| Compound | Symmetry | Theory | Electronic permittivity by r2SCAN | experiment |
|---|---|---|---|---|
| BeAl4S7 | Cc | r2SCAN meta-GGA | 4.57 | - |
| Ba4GaSb3O12 | #141 | r2SCAN meta-GGA | 6.32 | - |
| Cd2SiTe4 | I-4 | r2SCAN meta-GGA | 8.50 | - |
| Hg2GeSe4 | I-4 | r2SCAN meta-GGA | 9.43 | - |
| Sn4O7 | P42/m | r2SCAN meta-GGA | 4.98 | - |
| cesium tungstate | #12 | r2SCAN meta-GGA | 2.66 | - |
| SrHfO3 | R-3c | r2SCAN meta-GGA | 4.08 | - |
| Cs2RbGaOS2 | #14 | r2SCAN meta-GGA | 3.39 | - |
| CaCo2SiO6 | C2/m | r2SCAN meta-GGA | 4.43 | - |
| CoAlO3 | #161 | r2SCAN meta-GGA | 6.71 | - |
| Zn2SnP2Te | #119 | r2SCAN meta-GGA | 10.18 | - |
| beta-silver iodide | - | r2SCAN meta-GGA | 4.59 | electronic permittivity = 4.2 (β (wurtzite)) |
| Tl2AgAl3Si3O12 | #9 | r2SCAN meta-GGA | 2.62 | - |
| KTeOF3 | #4 | r2SCAN meta-GGA | 2.23 | - |
| bixbyite Al2O3 | Ia-3 | r2SCAN meta-GGA | 3.04 | Al2O3 (R-3c): electronic permittivity = 3.1 (single crystal, 300 K) |
| CaAlSiO3N | #62 | r2SCAN meta-GGA | 3.87 | - |
| NaPS2 | #9 | r2SCAN meta-GGA | 4.80 | - |
| Cu2Ti3Nb2O12 | #2 | r2SCAN meta-GGA | 5.70 | - |
| Cs2SnTe4 | #62 | r2SCAN meta-GGA | 8.61 | - |
| Li2ZnTe2 | #43 | r2SCAN meta-GGA | 6.18 | - |
| Rb3Sc(BO3)2 | #227 | r2SCAN meta-GGA | 2.47 | - |
| TlIn2I3 | #164 | r2SCAN meta-GGA | 7.43 | - |
| Cs3Al3OSe4S | #2 | r2SCAN meta-GGA | 3.32 | - |
| RbLi2I3 | Imm2 | r2SCAN meta-GGA | 3.12 | - |